Computed values

Zr2AuAg in P4mm, (110) surface, 4.9 Å film by HSE06 -> mean density of states in a window of roughly ±0.2 eV centred on E_F 0.808 states/eV per atom
Sr2PtNiO6 in R-3, neutral Pt-on-Ni antisite, 40-atom cell, from the pure elements by PBEsol -> formation enthalpy 0.55 eV
Mo2SeTe3, neutral Mo-on-Se antisite in a sheet, 36-atom cell by HSE06 -> mean density of states in a window of roughly ±0.4 eV centred on E_F 0.236 states/eV per atom
PtSnS in Pca21, (100) surface, 9.2 Å film by HSE06 (remark: doubtful: the k-points may have missed a band edge, or a crossing of bands) -> calculated direct band gap 0.787 eV
tetragonal NiIn₂Te₄ in I4̄, neutral missing In atom (site 2 of 2), 35-atom supercell, referenced to the pure elements by LAK (remark: doubtful: it includes the strain energy of another functional's geometry) -> formation enthalpy 1.48 eV
orthorhombic Cd₂OSe in Pnma, (100) surface plane, 9.0 Å thick by HSE03 -> ionization potential 5.05 eV
alpha-germanium telluride in R3m, Re substitutional on Ge, site fraction 1/27 by HSE06 -> ΔE_sub 2.61 eV
cubic Ba₂HfTaO₆ in Fm3̄m, Rb substitutional on Ba, site fraction 1/8 by PBEsol -> mean density of states in a window of roughly ±0.4 eV centred on E_F 0.162 states/eV per atom
L12 AuCu3 in Pm-3m, Nb substituting for Cu, 1 in 24 by r2SCAN -> lattice parameter a 3.759 Å, average bond length at the dopant site (12 nearest neighbors) 2.697 Å, change in cell volume per atom 1.770 %
monoclinic Cd₂HgZnS₄ in Pm by PET-OMat-S (machine-learned potential) -> formation enthalpy -0.54 eV atom⁻¹
tetragonal ScCrO₄ in I4₁/amd, (110) surface plane, 4.8 Å thick by PBEsol+SOC -> maximum spin magnetic moment on a single atom 0.880 Bohr magnetons, maximum magnitude of the site-projected orbital moment 0.015 Bohr magnetons
monoclinic Al₂In₄N₄SbP in Cm by r2SCAN -> ρ 5.660 g/cm3, average distance from each atom to its closest neighbor 2.088 Å, lattice parameter a 6.512 Å, b-axis length 10.66 Å, c 6.506 Å, conventional-cell β 110.3 deg
tetragonal ordered Cs₀.₂Rb₀.₈Br in I4/mmm, (100) surface plane, 9.8 Å thick by optB88-vdW -> E_vac − E_CBM 2.02 eV
Pt5Pd3 in R-3m, neutral Pd vacancy, 32-atom cell by r2SCAN -> mean density of states in a window of roughly ±0.4 eV centred on E_F 1.481 states/eV per atom
trigonal La₃RhAl₃Ge₂ in P31m, neutral Al antisite on the La site, supercell of 27 atoms by HSE06 -> mean density of states in a window of roughly ±0.4 eV centred on E_F 0.309 states/eV per atom
V7Rh in I4/mmm, Mo substituting for V (next to 1 Rh and 13 V), 1 in 28 by LDA (remark: doubtful: it includes the strain energy of another functional's geometry) -> ΔE_sub -0.07 eV
β-molybdenum digermanide in I4/mmm, (100) surface plane, 9.9 Å thick by PBEsol -> mean density of states in a window of roughly ±0.2 eV centred on E_F 0.580 states/eV per atom
Y4NiPd3Si2 in Cm by r2SCAN -> ρ 6.712 g/cm3, average distance from each atom to its closest neighbor 2.653 Å, lattice parameter a 6.889 Å, b-axis length 8.503 Å, c 6.891 Å, conventional-cell β 104.5 deg
monoclinic InAl₂N₃ in Cc by HSE06 -> lattice parameter a 5.580 Å, b-axis length 9.709 Å, c 5.549 Å, ρ 4.924 g/cm3, average distance from each atom to its closest neighbor 1.925 Å, conventional-cell β 108.9 deg
SrRhZnIn in R3m, Ir substituting for Rh, 1 in 8 by r2SCAN -> ΔE_sub 0.25 eV
tetragonal WIr₂Al in P4/mmm, (110) surface plane, 10.0 Å thick by r2SCAN -> mean density of states in a window of roughly ±0.2 eV centred on E_F 0.598 states/eV per atom
Mo₂GaC MAX phase in P6₃/mmc, (101̄0) surface plane, 7.9 Å thick by HISS -> work function 4.20 eV
B4PAsSb2 in R3m, (11-20) surface, 3.5 Å film by r2SCAN -> average distance from each atom to its closest neighbor 1.985 Å, extent of the slab's atomic coordinates along the surface normal 2.426 Å, minimum interatomic distance 1.834 Å
monoclinic Hf₆N₅ in C2/m, neutral Hf self-interstitial, supercell of 33 atoms by r2SCAN -> maximum atomic displacement in the host lattice 0.487 Å